BEEF-vdW gives neutral Sn on the Y site in Mg₂YSnN (space group P4/mmm, #123) (supercell of 30 atoms) a DOS within ~0.4 eV of EF of 0.161 states/eV per atom.